Computed values

| crystal | case | functional | remark | net Mo atom uptake per ALD cycle at 300 °C [atoms/nm²] |
|---|---|---|---|---|
| Mo(321) surface under thermal ALD of Mo with MoO₂I₂, O₂ and H₂ supplied in turn | doses: 10 Pa for 2 s then 100 Pa for 10 s then 100 Pa for 10 s, with 5 s purges | a mean-field microkinetic model on r2SCAN+rVV10//rev-vdW-DF2 (worse than guessing on published processes) | this model missed its lab check; every site acts as a step edge in the model; saturation is unsure, as dense layers rebuild the surface; no growth of Mo, with solid MoO2 favoured; that may be false, as this functional puts deposition too far uphill; the precursor alone deposits more if its residues can form a compound | 0.00 |